Simulation summary

crystal; space group; method; result
C₁₂H₁₂CdO₆; C2/c; r2SCAN+rVV10; "stiffness coefficient c44 16.2 GPa; stiffness coefficient c55 6.6 GPa; stiffness coefficient c66 5.1 GPa; stiffness coefficient c15 -0.2 GPa; stiffness coefficient c25 0.4 GPa; stiffness coefficient c35 0.4 GPa"
La₉In₂Al; P4/mmm; DFT-r2SCAN; "stiffness coefficient c11 58.9 GPa; stiffness coefficient c12 24.8 GPa; stiffness coefficient c13 25.1 GPa; stiffness coefficient c33 59.7 GPa; stiffness coefficient c44 24.9 GPa; stiffness coefficient c66 25.4 GPa"